[DFT (r2SCAN)] GdO4V2 (I41/amd, no. 141), point defect La_Gd, 1-in-4 replacement (remark: not the ground state; doubtful: it includes the strain energy of another functional's geometry): energy of substitution = 0.2 eV
[DFT (LDA)] Ga2O3 (Pbcn), (010) surface, 5.0 Å film: valence band maximum below the vacuum level = 6.8 eV